When reaction of aqueous HF$_2$⁻ with Sn(OH)$_3$–OGa(OH)$_2$(H$_2$O) breaking the Sn–O bond (cluster model of an oxide of In, Ga, Zn or Sn, e.g. IGZO or ITO) (microsolvated by 3 extra waters, 1 mol/L etchant, metal binds the entering ligand first) is calculated with ωB97M-V/SMD//B3LYP-D4 (remark: this method missed its lab check; the metal has fewer neighbors than in many solids, so may react far more easily than its film; the metal may hold too few waters; ωB97M-V's barriers on metals are below measured ones; forms with a further bridge, which can be much lower, were left out), the Gibbs energy of activation at 25 °C taken as the largest increase from the reactants or any preceding minimum is 38.4 kJ mol⁻¹ and the log10 of the per-bond transition state theory rate in s⁻¹ at 25 °C in 1 M etchant is 6.1.
When the band of the scissor of GeH2 bonded to Ge (mixed with the scissor of GeH2 bonded to two Ge; one mode per cell) at the reacting site after the step Ge2H6(g) → Ge2H5* + H* (at the two atoms of one dimer (bare Ge and bare Ge)) on bare Si(001)-2×1 (2.4 nm² per periodic cell) is calculated with rev-vdW-DF2 (remark: the product may have lower forms), the harmonic wavenumber is 803 cm-1.
When P-4m2 Si$_3$Ge with 1.9×10²⁰ In atoms/cm³ occupying 0.521% of the Si positions (ordered alloy host, neutral dopants in a periodic supercell, site with 2 Si and 2 Ge neighbors, lattice fixed at undoped r2SCAN values, C$_{2v}$ site, without spin-orbit coupling) is calculated with r2SCAN meta-GGA (remark: the same calculation in HSE06 missed its lab check; another form is close in energy, and other methods may prefer it; the mass is rough, as the band is strongly mixed), the optical effective mass of the valence-band holes is 0.340 mₑ and the bare plasma energy is 0.874 eV.
When a Zn atom (bonded to 2 O of the surface) of the adsorbed product of the step O-H* + O-Zn(OH)* → (O)2Zn* + H2O (earlier: ZnMe2 binds at O-H and loses Me as CH4, then H2O replaces the grafted group's Me with OH, releasing CH4) on a-SiO$_2$ (4.1 OH/nm²) (0.69 nm⁻² coverage) is calculated with r2SCAN ΔSCF on r2SCAN+rVV10 geometries (remark: not checked against measurements; one small patch, and a learned potential made the glass; the surface is metastable, as it has a lower form; the product may have lower forms), the core-level Zn 2p3/2 binding-energy shift (relative to Zn bonded to 2 C in gaseous ZnMe2) is 0.35 eV, the initial-state part of the Zn 2p3/2 shift (relative to Zn bonded to 2 C in gaseous ZnMe2) is 0.58 eV and the final-state (screening) part of the Zn 2p3/2 shift (relative to Zn bonded to 2 C in gaseous ZnMe2) is -0.23 eV.
We ran HSE06 hybrid DFT on Ga on Al's site next to Li on Al's site in wurtzite AlN (space group P63mc) (charge +1, spin 3/2, about Cs symmetry, nucleus: N with 2 Al at 1.89 Å, 1 Ga at 1.96 Å and 1 Li at 2.08 Å, 3.48 Å from the atom with the most spin) and found that its smallest-magnitude principal value of the ¹⁴N hyperfine tensor is -4.25 MHz, its principal component of A(¹⁴N) with the second-largest magnitude is -4.32 MHz, its largest-magnitude principal value of the ¹⁴N hyperfine tensor is 28.7 MHz and its core-polarization contribution to the ¹⁴N isotropic hyperfine coupling constant is -11.1 MHz.
We ran optB86b-vdW on a MoSe$_2$(bottom)/WSe$_2$(middle)/MoSe$_2$(top) trilayer in AbA CaC AcA registry (stacking listed bottom to top, anions in uppercase, layers strained to a common in-plane lattice constant) (remark: not checked against measurements; sensitive to the choice of valence shells) and found that its interlayer binding energy per interface is 25.06 meV/Å^2.
We ran BEEF-vdW on rev-vdW-DF2 geometries on an ordered monolayer of the alcohol C18H38O (R-OH → RO* + ½ H2, R = octadecyl) on clean Co(0001) (remark: this kind of calculation missed its lab check) and found that its optimal packing density among 3.81, 4.76 and 5.44 (lowest energy per molecule) is 3.81 molecules/nm².
We ran rev-vdW-DF2 on r2SCAN+rVV10 geometries on one H2O molecule in MgSiO$_3$ (amorphous) (at one cell's bottleneck, in a ring of 2 Mg, 5 Si and 7 O atoms, centred 1.65 Å from the nearest atom of the undisturbed glass, closest contact H to O 1.65 Å) (remark: not checked against measurements; a learned potential made the glass; for the intact gas, which may also react with the glass; a lower path may be missing) and found that its energy barrier for permeation from the gas phase to the highest saddle point on the most favourable path through the glass is 0.62 eV and its E$_{TS}$ − E$_{min}$ for diffusion (TS: highest point of the easiest path through the glass, min: lowest-energy site) is 1.93 eV.
When gas-phase protolytic ligand exchange between MoI4 and (CH3)2NNH2 forming Mo(CH3N(CH3)NH)I3 and HI is calculated with transition-state theory with Eckart tunneling on PBE0-D3(BJ)//ωB97X-D3(BJ) (remark: the same calculation in ωB97M-V missed its lab check on rates; overstated, as the saddle lies below the reactants), the common logarithm of the high-pressure limiting rate coefficient in cm³ molecule⁻¹ s⁻¹ at 100 °C is -14.9, the common logarithm of the high-pressure limiting rate coefficient in cm³ molecule⁻¹ s⁻¹ at 200 °C is -15.0, the common logarithm of the high-pressure limiting rate coefficient in cm³ molecule⁻¹ s⁻¹ at 300 °C is -15.1 and the common logarithm of the high-pressure limiting rate coefficient in cm³ molecule⁻¹ s⁻¹ at 400 °C is -15.1.
We ran HSE06 hybrid DFT on a substitutional P impurity at the Si site adjacent to a substitutional Ti impurity at the Hf site in hafnon (HfSiO$_4$) (charge -1, spin 1, about Cs symmetry, nucleus: O with 1 P at 1.51 Å and 1 Hf at 2.13 Å, 2.73 Å from the atom with the most spin) and found that its smallest-magnitude principal value of the ¹⁷O hyperfine tensor is -12.6 MHz, its ¹⁷O HFC principal value A$_{ii}$ (second largest in magnitude) is -12.7 MHz, its ¹⁷O HFC principal value A$_{ii}$ (greatest in magnitude) is -16.2 MHz and its core spin-polarisation contribution to A$_{iso}$(¹⁷O) is 0.41 MHz.
We ran r2SCAN meta-GGA on InAs (space group F-43m, #216) (shear plane (110), shear direction [1-10], remaining stresses zero) and found that its normal strain ε$_n$ across the shear plane at γ = 21% is -2.6 %, its normal strain ε$_n$ across the shear plane at γ = 24.5% is -3.5 %, its normal strain ε$_n$ across the shear plane at γ = 28% is -4.4 %, its normal strain ε$_n$ across the shear plane at γ = 31.5% is -5.5 %, its normal strain ε$_n$ across the shear plane at γ = 35% is -6.7 % and its normal strain ε$_n$ across the shear plane at γ = 38.5% is -7.9 %.
We ran ωB97X-V on the transition state for the gas-phase ligand-exchange reaction WHCl$_5$ + BH$_3$ → WH$_2$Cl$_4$ + BH$_2$Cl (2-step reaction in the singlet state, step 2) and found that its abs(ν$_{imag}$) is 91 cm-1, its W–B bond length (additional bond between the reactants) is 3.11 Å, its W–B Mayer BO (additional inter-reactant bond) is 0.12 and its overall charge on the first reactant's atoms by Hirshfeld (stockholder) partitioning is 0.08 e.
When Ti diffusion along the Σ3(111)[1-10] symmetric tilt GB in bcc W is calculated with r2SCAN meta-GGA (remark: this method missed its lab check), the E(substitutional Ti) − E(most stable Ti state there) is 0.00 eV, the relative energy of the substitutional Ti–vacancy pair on W sites, referenced to the most stable Ti state there is 1.36 eV and the energy of interstitial or interstitialcy Ti above the most favourable Ti configuration there is 0.87 eV.
When the step Ti(CH$_3$)Cl$_2$* → TiCl$_2$* + CH$_3$* on the (131) surface of C54-TiSi$_2$ (a < b < c) with Si/Ti termination is calculated with optB88-vdW//rev-vdW-DF2 (remark: the same calculation in rev-vdW-DF2 missed its lab check), the barrier height from the adsorbed reactant to the transition state is 0.34 eV.
When a substitutional Si impurity at the O site in rhombohedral LaAlO$_3$ (space group R-3c, #167) is calculated with r2SCAN with HSE06 band edges (remark: a further charge may be stable), the most positive stable charge is 6 e and the lowest stable net charge is -2 e.
When the ligand transfer F* + Zn(CH3)2 → CH3* + ZnF(CH3), which hands CH3 to a top In atom (originally bonded to 3 O and 3 F) on In$_2$O$_3$(111) (bixbyite, Ia-3, fluorinated surface, 3.4 F/nm²) (1.78 nm² slab cell) is calculated with r2SCAN+rVV10 (remark: not checked against measurements), the ΔE$_r$ from isolated reactants to desorbed products is 0.91 eV, the reaction energy from the separated reactants to the adsorbed products, before desorption is -0.68 eV and the energy to desorb the gaseous product is 1.58 eV.
We ran r2SCAN on r2SCAN+rVV10 geometries on a freestanding Hf$_{0.5}$Zr$_{0.5}$O$_2$ membrane with (100) faces and 6 cation layers, derived from the polar oIII polymorph (Pca2_1) (polar axis c, Hf and Zr in alternate planes, 1×2 cell, bare, doped with 1 Ce for Hf per 51 Å² cell, dopants in the outermost cation layer at the face with the lower vacuum level before doping) (remark: the same calculation in r2SCAN+rVV10 missed its lab check; the doped film is only metastable; includes a lasting rearrangement of the host) and found that its Ce segregation energy relative to the film center, negative when favorable is -0.885 eV per Ce.
We ran HSE06 hybrid DFT on a substitutional Si impurity at the Te site in ZnTe (space group F-43m, #216) and found that its d$_{min}$(Si–Zn), q = +1 is 2.40 Å and its displacement of Si from the lattice site in charge state +1 is 0.18 Å.
When Al-site Zn near the a-Al$_2$O$_3$/a-InGaZnO$_4$ interface (5.0 Å into the amorphous Al2O3 from interface 1, at a site bonded to 5 O, Fermi level at the VBM of amorphous InGaZnO4, against hcp Zn and fcc Al) is calculated with r2SCAN meta-GGA (remark: one site in one model; not checked against measurements), the ΔE$_f$, charge state +1 is 6.11 eV and the ΔE$_f$, charge state 0 is 6.00 eV.
We ran PBEsol on HSE06 geometries on the model's 6 O atoms bonded to four Al in the amorphous Al2O3 in a stack of amorphous HfO2 on amorphous Al2O3 (remark: atoms' shifts narrowly missed their lab check; one small model of the interface) and found that its mean O 1s chemical shift (initial state) from the average binding energy in the bulk-like region of the amorphous Al$_2$O$_3$ is 0.38 eV, its minimum initial-state O 1s core-level shift relative to the mean line inside the amorphous Al$_2$O$_3$ is 0.00 eV and its maximum O 1s binding-energy shift in the initial-state approximation, referenced to the mean in the amorphous Al$_2$O$_3$ interior is 0.78 eV.
We ran PBEsol on rescaled r2SCAN geometries on P bound to the Si vacancy in TaSi$_2$ (space group P6$_2$22, #180) (P neighbouring 5 Ta and 7 Si, vacancy creation included, P from PH$_3$ precursor giving off H$_2$, Si removed to its elemental phase) (remark: not checked against measurements) and found that its heat of solution without zero-point correction is -0.03 eV and its solution energy with zero-point vibrational energy (ZPVE) evaluated at the r2SCAN level is -0.21 eV.
When a Si atom (bonded to 3 H and Si) of intact adsorbed Si2H6 on HfO$_2$(-111) (monoclinic, clean surface) (0.76 nm⁻² coverage) is calculated with HSE06 ΔSCF on r2SCAN+rVV10 geometries (remark: its lab check passed, but had no case like this; at best metastable, as a reacted form is lower), the Si 2p3/2 binding energy (referenced to the vacuum level of the adsorbate-free surface, calibrated to one measured line) is 104.93 eV.
We ran LAK on r2SCAN geometries on an In atom (bonded to 4 O; 3.62 Å from the defect) at an O vacancy (charge 0; the missing O was bonded to 1 In and 3 Zn; nearest metals Zn at 1.6 Å, In at 1.6 Å, Zn at 2.2 Å, Zn at 2.8 Å and In at 3.3 Å) in a-InZnO (In:Zn = 1:2) (remark: such values missed their lab check, which had only other elements; a learned potential made the glass; it may ionize in a larger cell) and found that its ¹¹⁵In quadrupole coupling C_Q (eQV_zz/h) is -181 MHz.
When the reaction HfH2* + F* + SiH4(g) → HfH3* + SiH3F(g) at a top Hf atom (originally bonded to 6 F) on (-111) facet of HfF$_4$ (1.78 nm² slab cell) is calculated with RPBE//r2SCAN+rVV10 (remark: not checked against measurements), the reaction energy of ligand uptake is 0.69 eV.